Calculated properties

HSE predicts that complex of one oxygen vacancy and 2 fluorine atoms near the a-HfO2/a-In2O3 interface (5.4 Å deep in a-HfO2, measured from interface 1) (remark: one site in one model; not checked against measurements) has a binding energy against dissociation into 2 free F atoms (positive = bound), with charge 0 conserved of 11.70 eV.
HSE predicts that complex of one oxygen vacancy and 2 fluorine atoms near the a-Al2O3/a-InGaZnO4 interface (6.6 Å deep in a-InGaZnO4, measured from interface 2) (remark: one site in one model; includes a wider rearrangement of the stack; not checked against measurements) has a binding energy against dissociation into 2 free F atoms (positive = bound), with charge 0 conserved of 8.85 eV and a total detachment energy of 2 F to free atoms, Fermi level at the conduction band edge of amorphous InGaZnO4 of 8.85 eV.
r²SCAN gives complex of one oxygen vacancy and 2 fluorine atoms near the a-SiO2/a-InGaZnO4 interface (3.3 Å deep in a-InGaZnO4, measured from interface 1) (remark: one site in one model; includes a wider rearrangement of the stack; not checked against measurements) a binding energy against dissociation into 2 free F atoms (positive = bound), with charge 0 conserved of 9.63 eV.
HSE gives V_O + 2F near the interface of a-Al2O3 on bixbyite In2O3(001) (0.0 Å away from interface 1, within the bixbyite In2O3) (remark: one site in one model; not checked against measurements) a binding energy against dissociation into 2 free F atoms (positive = bound), with charge 0 conserved of 10.12 eV, a binding energy (positive if bound) relative to 2 free F atoms (Fermi level at the VBM of bixbyite In2O3) of 5.52 eV, a binding energy (positive if bound) relative to 2 free F atoms (Fermi level at mid-gap of bixbyite In2O3) of 8.12 eV and a binding energy (positive if bound) relative to 2 free F atoms (Fermi level at the CBM of bixbyite In2O3) of 10.12 eV.
r²SCAN gives complex of one oxygen vacancy and 2 fluorine atoms near the a-HfO2/a-In3GaZn2O8 interface (0.5 Å deep in a-In3GaZn2O8, measured from interface 1) (remark: one site in one model; not checked against measurements) a binding energy against dissociation into 2 free F atoms (positive = bound), with charge 0 conserved of 10.13 eV and a total detachment energy of 2 F to free atoms, Fermi level at the conduction band edge of amorphous In3GaZn2O8 of 10.13 eV.
HISS predicts that complex of one oxygen vacancy and 2 fluorine atoms near the a-HfO2/a-InGa3Zn2O8 interface (1.4 Å deep in a-InGa3Zn2O8, measured from interface 1) (remark: one site in one model; includes a wider rearrangement of the stack; not checked against measurements) has a binding energy against dissociation into 2 free F atoms (positive = bound), with charge 0 conserved of 8.67 eV and a total detachment energy of 2 F to free atoms, Fermi level at the conduction band edge of amorphous InGa3Zn2O8 of 8.67 eV.
r²SCAN gives complex of one oxygen vacancy and 2 fluorine atoms near the a-Al2O3/a-In3GaZn2O8 interface (0.4 Å deep in a-Al2O3, measured from interface 2) (remark: one site in one model; includes a wider rearrangement of the stack; not checked against measurements) a binding energy against dissociation into 2 free F atoms (positive = bound), with charge 0 conserved of 11.02 eV.